## Os8Ir (I4/mmm)
DFT (r2SCAN) results
V/N: 14.7 Å^3/atom

## KBiO2 (potassium bismuth oxide) (C2/c)
HSE06 with independent particles results
ε∞ (HSE06-IPA): 3.88
absorption coefficient α at λ = 248 nm from the HSE06 band structure: 31.30 per μm

## Sr2SiS4 (P21)
DD-r²SCANH with spin-orbit coupling results
smallest vertical gap relative to the band gap Eg, both from DD-r2SCANH: 0.19 eV

## SmTmO3 (samarium thulium oxide) (Pnma)
r²SCAN+rVV10 results
heat of formation: -3.89 eV atom⁻¹

## intermetallic BaMg2Sn2 (P4/nmm)
DFT-PBEsol results
phonon-limited resistivity along the most conductive direction at 300 K: 34.14 micro-ohm cm
ratio of the largest to the smallest principal resistivity: 11.86
phonon contribution to the electrical resistivity at 77 K (Ziman formula): 10.73 micro-ohm cm
temperature coefficient of the phonon-limited resistivity at 300 K: 0.343 % per K
Drude transport lifetime τtr at T = 300 K: 10.1 fs
DFT-PBEsol intraband plasma frequency: 3.15 eV

## K3SbS3 (P213)
r²SCAN+rVV10 results
net magnetization: 0.00 μB per atom

## ZrNbN2 (zirconium niobium nitride) (P4/mmm)
DFT (r2SCAN) results
color coordinate difference a* − b*: -15

## Sr2Ti3O8 (C2/m)
hybrid DFT (HSE06) results
computed bandgap energy: 4.55 eV

## Ca3La2Ge3O12 (Ia-3d)
DD-r²SCANH with spin-orbit coupling results
smallest vertical gap relative to the band gap Eg, both from DD-r2SCANH: 0.00 eV

## Hg2Cd2ZnSe5 (mercury cadmium zinc selenide) (I-4m2)
HSE06 with spin-orbit coupling results
signed inversion gap at the HSE06 level (positive if normal, negative if inverted): 0.75 eV
energy gap Eg from HSE06 with spin-orbit interaction: 0.66 eV
topological bandgap Eg,topo (HSE06): 0.00 eV

## zirconium digermanide (Cmcm), gap: HSE06, wavelength: 365, period: 100, width: 30, height: 150
Meep, on PBEsol results
WGP extinction ratio at 365 nm: 38.0 dB
transmittance of the wire-grid polariser at a wavelength of 365 nm: 65 %

## YWB4 (yttrium tungsten boride) (Pbam)
r²SCAN+rVV10 results
V/N: 10.6 Å^3/atom

## TaNi4P2 (tantalum nickel phosphide) (P42/mnm), (310) facet, spin polarization neglected
DFT (r2SCAN) results
work function φ: 4.89 eV

## Cu2CdGeSe2S2 (C2)
DFT (r2SCAN) results
net magnetization: 0.00 μB per atom

## Zn2MnTa2O8 (C2/c)
r²SCAN+U results
mass per unit volume: 7.48 g cm⁻³
formation energy with respect to competing phases: 8 meV/atom

## Cu2CdSnSeS3 (Cm)
r²SCAN+rVV10 results
computed bandgap energy: 0.23 eV

## TlAsF6 (R-3)
r²SCAN+rVV10 results
V/N: 14.5 Å^3/atom

## Ag2HfF7 (silver hafnium fluoride) (Cmcm)
DFT (r2SCAN) results
V/N: 15.0 Å^3/atom

## CuZn3InS5 (copper zinc indium sulfide) (P1)
r²SCANh results
heat of formation: -0.88 eV atom⁻¹

## CuAlGeS4 (I-4)
Meep, on r²SCAN with the gap of HSE06 results
WGP extinction ratio at 193 nm: 37.2 dB
transmittance of the wire-grid polariser at a wavelength of 193 nm: 23 %

## chalcopyrite zinc tin diarsenide
AMSET without the carriers' screening of phonons (r²SCAN's bands fitted to HSE06's, with spin-orbit coupling) results
S (AMSET, ne = 10¹⁹ cm⁻³, T = 600 K): -94 μV K⁻¹
polar optical phonon scattering rate of electrons in the pure crystal at 600 K: 9.0 per ps
ratio of POP to total scattering rate for electrons in the pristine crystal at T = 600 K: 90 %

## hexagonal hafnium diboride
G0W0 from r²SCAN results
G0W0/r2SCAN relative band narrowing at EF: -1 %
occupied bandwidth from G₀W₀ on top of r²SCAN: 14.41 eV
quasiparticle residue ZF at the Fermi surface in G₀W₀ starting from r2SCAN: 0.783

## Ti3SiN2 (P63/mmc)
DFT (r2SCAN) results
spin polarization P of the electric current (P < 0 for minority spin): 0.00 %
smallest unscreened plasma frequency for any polarisation direction: 2.99 eV
maximum directional plasma frequency ωp,max: 3.23 eV
ρλ product: 17.4 10⁻¹⁶ Ω m²
resistivity times electron mean free path along the axis where the product is smallest: 15.9 10⁻¹⁶ Ω m²
ρλ along the worst axis: 21.3 10⁻¹⁶ Ω m²

## intermetallic ThMnAl (Imma)
DFT (r2SCAN) results
mass per unit volume: 8.33 g cm⁻³
formation energy with respect to competing phases: -18 meV/atom
cohesive energy (E_coh): 4.55 eV atom⁻¹
N(EF): 0.87 per eV per atom